First-principles data

With revPBE, we obtain for Pd2Ni3 (No. 12) (spin polarization neglected) (remark: doubtful: it includes the strain energy of another functional's geometry) an E − E(FM start) of 88.04 meV per Ni atom.
With PBEsol+U, we obtain for NiTa2O6 (P42/mnm) (no spin) an E − E(FM start) of 1997 meV per Ni atom.
With SCAN, we obtain for NiWO4 (No. 13) (spin polarization neglected) (remark: doubtful: it includes the strain energy of another functional's geometry) an E − E(FM start) of 1557 meV per Ni atom.
With WC, we obtain for Ni (ferromagnetic (111) planes stacked antiferromagnetically) (remark: doubtful: it includes the strain energy of another functional's geometry) an E − E(FM start) of 57.21 meV per Ni atom.
Calculations on NaNiO2 (Cmcm) (spins alternating (010) planes) with LDA (remark: doubtful: it includes the strain energy of another functional's geometry) yield an E − E(FM start) of 30.55 meV per Ni atom.
Calculations on LaLuNi2O6 (No. 44) (spin polarization neglected) with LDA (remark: doubtful: it includes the strain energy of another functional's geometry) yield an E − E(FM start) of -0.28 meV per Ni atom.
With r²SCAN, we obtain for ZnNi2O4 spinel (spin polarization neglected) (remark: doubtful: it includes the strain energy of another functional's geometry) an E − E(FM start) of 378.2 meV per Ni atom.
Calculations on Pd4Ni3 (R-3m) (no spin) with GGA-PBEsol yield an E − E(FM start) of 84.07 meV per Ni atom.
Calculations on BaNi2PAs (No. 99) (spin polarization neglected) with rVV10 (remark: doubtful: it includes the strain energy of another functional's geometry) yield an E − E(FM start) of 6.84 meV per Ni atom.
Calculations on Ni3Au4 (Cm) (spins alternating (010) planes) with LDA (remark: doubtful: it includes the strain energy of another functional's geometry) yield an E − E(FM start) of 3.03 meV per Ni atom.
With LDA, we obtain for Ni2GeO4 (Fd-3m) (no spin) (remark: doubtful: it includes the strain energy of another functional's geometry) an E − E(FM start) of 427.2 meV per Ni atom.
With r²SCAN, we obtain for L10 NiPt (No. 123) (ferromagnetic (001) planes stacked antiferromagnetically) (remark: doubtful: it includes the strain energy of another functional's geometry) an E − E(FM start) of 72.90 meV per Ni atom.